Simulation summary

| compound | symmetry | system | functional | remark | work function [eV] |
|---|---|---|---|---|---|
| Fe2Pt2Ni5 | - | (100) film, about 12 Å thick (on the ordered crystal's own axes), with Co for the outermost Ni | HSE | - | 4.4 |
| Zr3NbN4(11-20) surface | R-3m | 4.8 Å film | HSE | - | 3.1 |
| Hf4Fe | - | (100)-oriented film, about 12 Å thick | r²SCAN | doubtful | 3.6 |
| AuPd2InSn2(11-20) surface | P-3m1 | 4.6 Å film | HSE | - | 4.6 |